Simulation summary

Compound & Symmetry & System & Method & Result & experimental value \\
\hline
Cu$_2$SbBr & No. 156 & - & PBE+D3(BJ) & crystallographic density D$_x$ 5.849 g/cm³; avg. NN distance r$_{NN}$ 2.457 Å; cell length a 4.008 Å; lattice constant c 20.13 Å; Sb-site bond distance averaged over the first neighbor shell 2.569 Å & - \\
ordered AlP$_{0.5}$As$_{0.25}$Sb$_{0.25}$ & No. 111 & - & PBEsol & hole effective mass (harmonic mean over directions) 0.253 m0; G$_{VRH}$ 38.64 GPa; E$_{VRH}$ 98.49 GPa; elastic stiffness constant C$_{11}$ 108.3 GPa; elastic stiffness constant C$_{12}$ 55.35 GPa & - \\
Ge$_2$SiN$_4$ & No. 122 & biaxial ε$_∥$ = -2.25%, (100) plane & HSE06@PBE & theoretical minimum vertical band gap 4.309 eV & - \\
ZrTi$_2$N$_3$ & No. 69 & - & MS2 & near-Fermi-level density of states (DOS, window half-width ≈ 0.4 eV) 0.376 states/eV per atom & - \\
ordered Cd$_{0.2}$Mg$_{0.8}$S$_{0.2}$Te$_{0.8}$ & No. 44 & - & PBEsol & ΔH$_f$ -0.80 eV atom⁻¹ & - \\
paraelectric lithium niobate & No. 167 & +1.5% biaxial (0001) strain at constant perpendicular cell length & SevenNet-0 (machine-learned potential) & energy relative to the unstrained structure 4.453 meV atom⁻¹; avg. in-plane stress (+ = tension) 4.099 GPa & - \\
Bi$_2$O$_2$Te (bismuth oxytelluride) & No. 139 & - & PBE & ΔH$_f$ -0.87 eV atom⁻¹ & - \\
Ba$_2$CrSi$_2$O$_8$ & No. 100 & - & PBE+U & maximum site-projected spin moment 2.236 Bohr magnetons & - \\
Hg$_3$SSe$_2$ & No. 164 & - & LDA & average volume per atom 21.5 Å^3/atom & - \\
TiO$_2$ (titanium dioxide) & No. 152 & biaxial ε$_∥$ = +2%, (0001) plane & PBEsol & theoretical bandgap 3.32 eV & unstrained TiO2 (phase not stated): band gap = 3.2 eV (bulk) \\
ScIn2Fe3O9 & Cmc21 & - & PBE+U & cell length a 10.16 Å; b lattice parameter 5.864 Å; lattice constant c 12.06 Å & - \\
ordered Ba$_{0.5}$Sr$_{0.5}$TiO$_3$ & No. 38 & +1.5% uniaxial deformation along [010] & PBE & cell length a 3.950 Å; b lattice parameter 8.038 Å; lattice constant c 8.158 Å; crystallographic density D$_x$ 5.343 g/cm³; avg. NN distance r$_{NN}$ 2.085 Å; shortest center-to-vertex distance in the Ba coordination polyhedron 2.792 Å & - \\
B2 WMo & Pm-3m & started as CsCl type & PET-OMat-S (machine-learned potential) & ΔH$_f$ -0.01 eV atom⁻¹ & - \\
Ti$_2$CoCu & No. 123 & biaxial ε$_∥$ = +1%, (100) plane & PBEsol & near-Fermi-level density of states (DOS, window half-width ≈ 0.2 eV) 1.257 states/eV per atom; spin polarization near E$_F$ 5.39 %; maximum site-projected spin moment 0.606 Bohr magnetons & - \\
AuGaSTe & No. 160 & under 1 GPa pressure & r2SCAN+rVV10 & near-Fermi-level density of states (DOS, window half-width ≈ 0.2 eV) 0.089 states/eV per atom & - \\
ZnSnPSb & I212121 & - & MACE-MPA-0+D3(BJ) (machine-learned potential) & lowest Γ-point phonon frequency excluding acoustic modes (imaginary reported as negative) 50.06 cm⁻¹ & - \\